Calculated properties

tetragonal CuIn₃As₂Se₂ in P4̄m2, No. 115; mBJ; calculated offset of the smallest direct gap above Eg from the modified Becke–Johnson (mBJ) potential 0.00 eV
LiLa2NbO6 in P21/c; HSE; electronic dielectric constant 4.27; lowest zone-centre optical mode frequency 66 cm⁻¹; max. Gamma-point phonon frequency (incl. LO/TO splitting) 732 cm⁻¹